crystal	system	functional	remark	maximum Mo–Si bond distance to the substrate [Å]	height relative to the topmost heavy atom of the surface before adsorption [Å]
pristine CoSi2(111) terminated by a complete Si–Co–Si triple layer	Mo atom (bonded to 2 O and 2 Cl, and to 3 Co and 2 Si of the surface) of intact adsorbed MoO2Cl2, adsorbate coverage of 0.91 per nm²	r2SCAN+rVV10	partly dissociated, with a bond stretched by over 18%	2.57	1.0